Calculated properties

Formula & Space group & Functional & Bulk modulus [GPa] \\
\hline
Mo$_3$Nb$_3$Pt$_2$ & No. 155 & SevenNet-0 (machine-learned potential) & 231 \\